DFT results

Formula, Symmetry, Case, Theory, Formation enthalpy [eV atom⁻¹], experiment
BeMnO₂, "Pna2₁, #33", -, HSE06 hybrid DFT, -2.34, -
LiAt, Fm-3m, -, r²SCAN+rVV10, -1.15, -
LaTh3Cr8Si8, P4/mmm, -, r2SCAN meta-GGA, -0.57, -
Co₂Ga₃, "I4/mmm, #139", -, r2SCAN meta-GGA, -0.13, -
SrRh2O4, I41/amd, no spin, r2SCAN meta-GGA, -1.53, -
CsFePO₅, "P1̄, #2", -, r²SCAN+U, -2.09, -
LuVBi₂, "P4/nmm, #129", -, r²SCAN+rVV10, -0.18, -
LiLa₂Cr₃O₆(CO₃)₂, "P1̄, #2", -, r2SCAN meta-GGA, -2.55, -
FeOBr, "Pca2₁, #29", -, r²SCAN+U, -1.18, -
Tl₂Ba₂GeSe₅, "P2₁, #4", -, r2SCAN meta-GGA, -1.24, -
Cr₅B₂, "Cmmm, #65", -, r2SCAN meta-GGA, -0.19, -
Cr₂Te₃, "P3̄1c, #163", -, r2SCAN meta-GGA, -0.46, -
MnAl3, I4/mmm, -, r2SCAN meta-GGA, -0.22, MnAl3 (phase not stated): formation enthalpy = -15.3 kcal/mol (298 K)
CoGaNbO₆, "Pna2₁, #33", -, r²SCAN+U, -2.00, -
HfAl₃Si, "Cmcm, #63", -, r2SCAN meta-GGA, -0.20, -
Fe4Ge3O12, P1, -, r²SCAN+U, -1.65, -